Simulation summary

| Formula | Space group | Case | Method | Remark | Result |
|---|---|---|---|---|---|
| perovskite SrTiO3 | - | (111) film clamped to the lattice of SrVO3, space group P-1, pseudocubic axes a ≤ b ≤ c, single domain at 0 K and fixed strain | PBEsol | the same calculation in r2SCAN+rVV10 missed its lab check; a very soft mode makes the permittivity uncertain normal to the film; functionals disagree over twofold along one direction; omits the quantum motion that keeps real SrTiO3 non-polar | lowest principal static permittivity 273; middle principal static permittivity 387; highest principal static permittivity 830 |
| free-standing (100) slab of polar orthorhombic (Pca21) Hf0.5Zr0.5O2 with 8 cation layers | - | polar axis along c, alternating Hf and Zr planes, clean surfaces | r2SCAN+rVV10 | not checked against measurements | effective coordination number in cation layer 7 (counted from the polarization's positive face) 6.2; effective coordination number in cation layer 8 (counted from the polarization's positive face) 4.8 |
| vapor-phase exchange reaction of ZrCl4 with SiH3N(CH3)2 yielding Zr(N(CH3)2)Cl3 and SiH3Cl | - | - | ωB97X-D3(BJ) | - | reaction entropy at 298 K and 1 bar 4.2 J/(mol K); zero-point contribution to the reaction enthalpy -1.4 kJ/mol |
| orthorhombic disilicon dinitride oxide | Cmc21, no. 36 | nearest-neighbor Va_O–Al_Si pair, charge -1, atom: N with 2 Si at 1.69 Å and 1 Al at 1.85 Å, 1.9 Å from the defect | r2SCAN | the vacancy's electrons may be shared out unevenly | Bader charge of N (ground state) -2.31 e; change in the Bader charge of N (from the perfect crystal) 0.00 e |
| fluorinated wz-ZnO(10-10), 11.9 F nm⁻² | - | reaction Zn(acac)* + F* + Sn(acac)2(g) → Zn(acac)2* + SnF(acac)(g) at a top Zn atom (originally bonded to 4 F and 1 O), A = 1.34 nm² per surface cell | rev-vdW-DF2//r2SCAN+rVV10 | not checked against measurements; crowded by its periodic images; the surface is metastable, as it has a lower form | reaction energy of the ligand's uptake -0.51 eV |
| dissociation of adsorbed cyclo[C(CH2CH3)(SiH3)CHCHCHCH] into adsorbed EtCp and SiH3 on the Si-terminated (111) surface of CoSi2 | - | - | r2SCAN+rVV10//rev-vdW-DF2 | not checked against measurements | reaction energy (each species adsorbed separately) -1.60 eV |
| amorphous SiC:H with a hydrogen content of 42 at.% (simulation cell Si40C44H60) | - | reaction Si-H + HF → Si-F + H2 of one molecule with one Si-H bond, local geometry of one 1.49 Å bond selected for an energetically low transition state: target Si 1.49 Å from its H and 1.86, 1.90 and 1.92 Å from its three C, outgoing H linked to 1 Si | r2SCAN+rVV10 | not checked against measurements; the glass is a bond-switching model | energy of the molecule beside the bond before it reacts (relative to the free gas and the empty glass) -0.42 eV |
| Ti substituting for Ru at the Σ3 (112)[1-10] symmetric tilt grain boundary in CsCl-type RuAl | - | segregant areal density 2.29 nm^-2 | r2SCAN + Landauer transport | this method missed its lab check on pure metals' clean boundaries; the solute changed the boundary's structure; may not be converged | specific resistance added to the clean boundary's 0.46 fΩ m²; specific resistance 1.12 fΩ m²; mean electron reflection probability 60.4 %; Landauer conductance per area 0.5414 ×10¹⁵ S/m² |
| gas-phase DI process e⁻ + Ir(SiH3)(CO)4 → 2e⁻ + Ir(CO)4⁺ + SiH3 | - | - | B2GP-PLYP-D3(BJ)//ωB97X-D3(BJ) | not checked against measurements | thermochemical threshold energy at 0 K 9.93 eV |
| bare α-Al2O3(0001) | - | ordered monolayer of the carboxylic acid C13H26O2 (R-COOH → RCOO* + H*, R = dodecyl, H* on a surface anion), 5.11 molecules per nm², 1 per cell | rev-vdW-DF2 | this kind of calculation missed its lab check | monolayer thickness (from the uncoated surface's top atom to the molecules', not counting H) 16.0 Å |
| reaction MeCpH* → (MeCp)* + H* on Rh(111) | - | MeCpH: 1-methylcyclopentadiene | optB88-vdW//rev-vdW-DF2 | not checked against measurements | reaction energy (each species adsorbed separately) -0.49 eV |
| the reaction Co(CO)3(NO)* + O* → Co(CO)2(NO)* + CO2* on Co(0001) | - | - | harmonic transition-state theory on optB88-vdW//rev-vdW-DF2 | the same calculation in rev-vdW-DF2 missed its lab check on barriers; only an estimate, as no saddle converged | log10 of the backward rate constant in s⁻¹ (300 °C, per site at unit coverages) 5.5 |
| CF2C(O)O on Ru(0001) | - | - | optB88-vdW//rev-vdW-DF2 | the same calculation in rev-vdW-DF2 missed its lab check | formation energy (against H2O(g), CH4(g), HF(g) and H2(g)) 3.15 eV |
| germanium (space group Fd-3m) with a substitutional thallium concentration of 1.4×10²¹ atoms/cm³ (3.12 at.%) | - | neutral dopants on a regular lattice, r2SCAN cell of the dopant-free crystal, SOC off, L valley used for the CBM | HSE06 on r2SCAN geometries | not checked against measurements | shift on doping of the lowest level into which the valence band edge splits -1.061 eV; spectral weight of the lowest level into which the valence band edge splits 9 %; shift on doping of the second-lowest level into which the valence band edge splits 0.270 eV; spectral weight of the second-lowest level into which the valence band edge splits 89 % |
| hydrogen-terminated germanium (100)-(2×1) with one hydrogen atom at each end of every dimer | - | band of the bend of GeH bonded to three Ge (10 modes per cell) at the reacting site before the step Ge-H* + Hf(NEtMe)4 → Ge-Hf(NEtMe)3* + HNEtMe, A_cell = 1.3 nm² | rev-vdW-DF2 | - | harmonic wavenumber (intensity-weighted mean) 519 cm-1 |
| clean (110) surface of Cu | - | reaction MoO2Cl2 → MoO2Cl* + Cl* (dissociative adsorption), lateral cell area of 1.08 nm² | rev-vdW-DF2//r2SCAN+rVV10 | not checked against measurements; a structure isn't fully relaxed | reaction energy (from the separated reactants to the product, at the best site found) -2.21 eV |
| 4H-SiC | P63mc | In on C's site, 4H polytype, hexagonal (h) C site, charge -1, no free-carrier scattering, 1e20 defects/cm³, averaged over directions | HSE06 (partly with r2SCAN force constants) + T-matrix and Boltzmann transport | the same calculation in r2SCAN missed its lab check on dopants that give free carriers; the defect's scattering is probably a little low; from a small supercell, whose images affect the defect strongly | lattice thermal conductivity at 200 K 206 W/(m K); lattice thermal conductivity at 400 K 114 W/(m K); lattice thermal conductivity at 600 K 83.8 W/(m K) |
| monoclinic HfO2 | P21/c | interstitial N next to interstitial N, charge +1, spin 1/2, about C1 symmetry, nucleus: N with 1 N at 1.31 Å, 1 O at 1.38 Å and 3 Hf at 2.12 to 2.87 Å, part of the defect and with the most spin | r2SCAN on HSE06 geometries | this charge is never the stable one; in a test radical the isotropic part was over 25% off the all-electron value | isotropic ¹⁴N hyperfine coupling a 69.8 MHz; axial ¹⁴N hyperfine coupling b (A∥ = a + 2b) 21.9 MHz |
| free pair of neutral ruthenium and iodine atoms | - | lowest-energy state found, with respect to the isolated atoms | scalar-relativistic CCSD(T) | not checked against measurements | interaction energy (1.4 Å apart) 47.96 eV; interaction energy (1.5 Å apart) 30.35 eV; interaction energy (1.6 Å apart) 18.80 eV; interaction energy (1.8 Å apart) 5.806 eV; interaction energy (2 Å apart) 0.229 eV; interaction energy (2.2 Å apart) -2.020 eV |
| monoclinic zirconium oxide | - | As_Zr, charge -2, spin 1/2, about C1 symmetry, nucleus: Zr with 7 O at 2.06 to 2.28 Å, 3.16 Å from the atom with the most spin | r2SCAN on HSE06 geometries | this charge is never the stable one; the isotropic part lacks core polarization; in a test radical the isotropic part was over 25% off the all-electron value | axial ⁹¹Zr hyperfine coupling b (A∥ = a + 2b) 0.38 MHz |
| beta-gallia | - | As_O, O site with 3 Ga ligands, mean bond length 1.87 Å, net spin moment 0 μB when the charge is +1 and 1 μB when it is 0, metastable geometry at charge 0 | HSE06 | one charge is never the lowest (negative U); the host also self-traps holes; such barriers missed their lab check, and real ones can be far lower | classical capture barrier from the configuration-coordinate curves (hole capture at charge 0) 1.23 eV |
| low-density amorphous InGaZnO4 (4.75 g/cm³) | - | Ga atom (bonded to 5 O; to 4 O without the defect; 2.87 Å from the defect) at interstitial H (charge -1; as a hydroxyl; nearest metals Zn at 2.3 Å, In at 2.6 Å, In at 2.7 Å, In at 2.8 Å and Ga at 2.9 Å) | r2SCAN | not checked against measurements; a learned potential made the glass; metals trap two of the electrons, and in HSE06 such forms are almost never as stable as charge +1; includes a lasting rearrangement of the glass; without the cell's charged background, about 0.2 eV higher per unit of positive charge; with the core hole its sign may differ | initial-state Ga 1s binding-energy shift (relative to its element's mean in the defect-free film) 0.47 eV; initial-state Ga 1s binding-energy shift (relative to the same atom without the defect) -0.14 eV |
| otherwise H-covered Si(001)-2×1, with one Ga atom in the nearest like top site that isn't bonded to the site | - | reaction SiH2Cl2(g) → SiH2Cl* + Cl* (dissociative adsorption) at the two atoms of one dimer (bare Si and bare Si), no H on Ga, 2.36 nm² cell | transition-state theory on HSE06-D3(BJ)//r2SCAN+rVV10 with a ωB97M-V cluster correction | r2SCAN+rVV10 missed its lab check on barriers | log10 of the rate of crossing the barrier in s⁻¹ (from the gas at 1 Torr, per free site, 400 °C) 4.0; log10 of the rate of crossing the barrier in s⁻¹ (from the gas at 1 Torr, per free site, 600 °C) 3.4; log10 of the rate of crossing the barrier in s⁻¹ (from the gas at 1 Torr, per free site, 800 °C) 3.1; log10 of the rate of crossing the barrier in s⁻¹ (from the gas at 1 Torr, per free site, 1000 °C) 2.9; log10 of the rate constant of crossing the barrier in s⁻¹ (from the adsorbed state, 400 °C) 10.8; log10 of the rate constant of crossing the barrier in s⁻¹ (from the adsorbed state, 600 °C) 11.0 |
| gas-phase reaction Al(N(CH3)2)Br2 → AlBr2 + N(CH3)2 | - | - | a collision-limit estimate on ωB97M-V//PBE0-D3(BJ) with Lindemann falloff | not checked against measurements | log10 of an upper bound on the rate constant in s⁻¹ (300 °C, in 100 Pa of N2) -15.4 |